DFT results

Hf2O7Sr3 in I4/mmm, constrained to the Sr3Ti2O7 lattice
functional: DFT-r2SCAN
remark: doubtful
hole effective mass (harmonic mean over directions): 0.749 m_e

ordered Sc0.5Al0.5N in R-3m
functional: DFT-r2SCAN
hole effective mass (harmonic mean over directions): 0.489 m_e

MgPbSSe in Pmm2
functional: DFT-PBE
hole effective mass (harmonic mean over directions): 0.336 m_e

O6SnSr2Ti in Pmm2
functional: DFT (LDA)
remark: doubtful
hole effective mass (harmonic mean over directions): 1.091 m_e

Ba2ZrPbO6 in P4/mmm
functional: DFT-PBEsol
remark: doubtful
hole effective mass (harmonic mean over directions): 0.837 m_e

monoclinic GaAlO3 in C2/m
functional: DFT (LDA)
hole effective mass (harmonic mean over directions): 4.029 m_e

Cl4F4HfZr in P2
functional: DFT (LDA)
remark: doubtful
hole effective mass (harmonic mean over directions): 1.361 m_e

Cd3S2Se in Cm, biaxially strained by -0.75% in the (100) plane
functional: TPSS
hole effective mass (harmonic mean over directions): 0.328 m_e

HfOS in P213, biaxially strained by +1.5% in the (001) plane
functional: DFT-PBEsol
hole effective mass (harmonic mean over directions): 0.600 m_e
strain energy per atom: 4.655 meV/atom
mean in-plane stress σ_∥ (positive = tensile): 3.444 GPa

LaLuAl2O6 in I-42m
functional: DFT-PBE
hole effective mass (harmonic mean over directions): 1.113 m_e

Au4PF in P-43m
functional: DFT-PBE
hole effective mass (harmonic mean over directions): 0.438 m_e

perovskite F3KZn
functional: DFT-PBEsol
remark: doubtful
hole effective mass (harmonic mean over directions): 1.136 m_e

Ge7S2Se6Sn in Pm, biaxially strained by +0.8% in the (001) plane
functional: DFT-PBEsol
hole effective mass (harmonic mean over directions): 0.535 m_e

Be2CLi2Se in P4mm
functional: r2SCAN+D4
hole effective mass (harmonic mean over directions): 0.718 m_e

Li4TeO5 in P-1
functional: DFT-PBE
hole effective mass (harmonic mean over directions): 2.460 m_e

AlGa4PSb4 in Cm
functional: DFT (LDA)
hole effective mass (harmonic mean over directions): 0.071 m_e

cubic Br3GeRb
functional: WC
remark: doubtful: the gap is so narrow that the bands may be inverted
hole effective mass (harmonic mean over directions): 0.025 m_e

Al2La3O9Sc in P4/mmm
functional: DFT-PBEsol
remark: doubtful
hole effective mass (harmonic mean over directions): 0.771 m_e

F8GePb2Sn in P4mm
functional: DFT (LDA)
hole effective mass (harmonic mean over directions): 3.073 m_e

N2SeTi2 in Cmc21
functional: DFT-PBEsol
remark: doubtful
hole effective mass (harmonic mean over directions): 0.854 m_e

SbScSeTe2 in P21/m, biaxially strained by -3% in the (001) plane
functional: r2SCAN+D3(BJ)
hole effective mass (harmonic mean over directions): 0.523 m_e
strain energy per atom: 14.38 meV/atom
mean in-plane stress σ_∥ (positive = tensile): -2.614 GPa

MoSe2Te2W in P-6m2, biaxially strained by -1.2% in the (0001) plane
functional: rev-vdW-DF2
remark: doubtful
hole effective mass (harmonic mean over directions): 0.651 m_e

Bi6SSe4Te4, sheet
functional: DFT-PBEsol
remark: doubtful
hole effective mass (harmonic mean over directions): 0.350 m_e

Ga2In2SeTe3 in Fmm2, +3% biaxial strain parallel to (100), zero out-of-plane strain
functional: RPBE
hole effective mass (harmonic mean over directions): 0.545 m_e
strain energy per atom: 6.588 meV/atom
mean in-plane stress σ_∥ (positive = tensile): 0.681 GPa

O4SiTi in Pmma, biaxially strained by +2.25% in the (001) plane
functional: PW91
remark: doubtful
hole effective mass (harmonic mean over directions): 1.358 m_e

Ge3SSeTe in I4mm
functional: DFT (LDA)
remark: doubtful: the gap is so narrow that the bands may be inverted
hole effective mass (harmonic mean over directions): 0.113 m_e

GeSi4 in R3m, +1.5% uniaxial strain along [11-20]
functional: DFT-PBEsol
remark: doubtful: the gap is so narrow that the bands may be inverted
hole effective mass (harmonic mean over directions): 0.191 m_e

Cd3F2Br4 in I4/mmm
functional: DFT-PBEsol
remark: doubtful
hole effective mass (harmonic mean over directions): 1.512 m_e

HfO6Si2 in C222
functional: BLYP
remark: doubtful
hole effective mass (harmonic mean over directions): 2.012 m_e

ordered Hf0.5Ti0.5O2 in Pmmn
functional: DFT-PBEsol
remark: doubtful
hole effective mass (harmonic mean over directions): 1.095 m_e

PX-phase O3PbTi, biaxially strained by +3% in the (001) plane
functional: DFT-PBEsol
hole effective mass (harmonic mean over directions): 1.130 m_e
strain energy per atom: 5.749 meV/atom
mean in-plane stress σ_∥ (positive = tensile): 2.300 GPa

GeO6Si2 in C2, -1% [001] uniaxial strain
functional: DFT-PBEsol
remark: doubtful
hole effective mass (harmonic mean over directions): 3.268 m_e